Simulation summary

crystal & symmetry & case & method & remark & substitution energy E_sub [eV] \\
\hline
Al1 C2 Mg1 V4 & P6̄m2 & point defect Tl_Al, 1/4 substitution & HSE06 & - & 1.50 \\
P10 Si7 Sr1 & P1 & point defect Ge_P (site 3 of 10), 1/20 substitution & HSE06 & doubtful: it includes the strain energy of another functional's geometry & 1.55 \\
Ca5 Ga1 Ge2 & I4/mcm & point defect Si_Ga, 1/4 substitution & r²SCAN & - & -0.34 \\
Ba3Sn2O7 & I4/mmm & V substituting for Sn, 1 in 4 & r²SCAN & - & -2.30 \\
C2 Ta1 Zr1 & P3m1 & point defect Sc_Ta (site 2 of 3), 1/9 substitution & HSE06 & - & -0.37 \\
Br6 Cs2 Ir1 Li1 & P3̄m1 & point defect Se_Br, 1/18 substitution & PET-OMat-S (machine-learned potential) & - & 1.65 \\
Ba2V3O9 & P21 & Ta substituting for V (site 2 of 3), 1 in 6 & PBEsol & - & -0.40 \\
Hf1 N6 Nb1 Ti4 & Pm & point defect Zr_Ti (site 4 of 4), 1/8 substitution & PET-MAD-S 1.6 (machine-learned potential) & - & 0.23 \\
TaIr & Pmma & As substituting for Ir (site 1 of 2), 1 in 12 & r2SCAN+D3(BJ)+SOC & doubtful: it includes the strain energy of another functional's geometry & 1.46 \\
Al1 Co2 Mn1 & Fm3̄m & point defect Sn_Mn, 1/8 substitution & PBEsol & - & 0.69 \\
La1 Pd4 Se2 & P4₂/mnm & point defect Ba_La, 1/4 substitution & r²SCAN & - & 0.78 \\
Ag5 Ca1 F8 & I4̄ & point defect Au_Ag (4-fold site), 1/10 substitution & r²SCAN & doubtful: it includes the strain energy of another functional's geometry & 1.09 \\